First-principles data

Crystal; Space group; System; Functional; Remark; Result
TiIrCu4; No. 216; -; DFT-PBEsol; -; V/N 12.3 Å3/atom
Ga2Si2O7; No. 12; -; DFT (LDA); -; electron effective mass m* 0.38 m_e
MgSn2Se3; No. 15; -; DFT-r2SCAN; -; formation energy per atom -0.71 eV per atom
La2Ir3CuGa4; P-4m2; -2% biaxial strain in the (110) plane; DFT-HSE06; -; V/N 18.9 Å3/atom
Sc2Ti6N; No. 225; +3% uniaxial strain along [001], other dimensions held; DFT-r2SCAN; -; "average nearest-neighbor distance 2.327 angstrom; shortest center-to-vertex distance in the Ti coordination polyhedron 2.124 angstrom; longest Ti–X distance (X = first-shell neighbor) 2.166 angstrom"
In3Al3P5Sb; No. 156; -; DFT-HSE06; doubtful: it includes the strain energy of another functional's geometry; formation energy per atom -0.40 eV per atom
Sn2SiGe2; No. 160; -; OFR2; -; mean density of states in a window of roughly ±0.2 eV centred on E_F 0.083 states/eV per atom
CuAuBiSn2; No. 156; -; PET-OMat-S (machine-learned potential); -; B_0 55 GPa
1T-Sc2CCl2; -; -; mBEEF; doubtful: it includes the strain energy of another functional's geometry; formation energy per atom -1.78 eV per atom
Ru5Mo3; No. 123; -; DFT-r2SCAN; doubtful: the cell is unstable against strain in DFT; "C11 287.6 GPa; C12 359.1 GPa; C13 207.8 GPa; C33 339.5 GPa; C44 107.5 GPa"
LaZrPd6; P4/mmm; +1.5% uniaxial strain along [100], other dimensions held; r2SCAN-L; -; "mean density of states in a window of roughly ±0.2 eV centred on E_F 0.197 states/eV per atom; strain energy 2.335 meV per atom; tension-positive uniaxial stress 3.007 GPa"
Cd4Cu2S5O; C2/m; at 5 GPa; v2-sregTM; -; mean density of states in a window of roughly ±0.4 eV centred on E_F 0.194 states/eV per atom
C5H3ClN2O2; P1; at 4 GPa; HSE06+D3; -; theoretical band gap E_g 3.40 eV
Sr2IrPtGa4; No. 38; +1.5% biaxial strain in the (001) plane; revTPSS; -; mean density of states in a window of roughly ±0.2 eV centred on E_F 0.429 states/eV per atom
UFe2Si2; No. 139; +1.5% biaxial strain in the (001) plane; DFT (LDA); -; V/N 13.9 Å3/atom
HfSn2S6; C2/m; on the lattice of HfSn2Se6; r2SCAN+D3(BJ); -; "average nearest-neighbor distance 2.592 angstrom; mean S-site bond distance (CN = 3) 2.605 angstrom"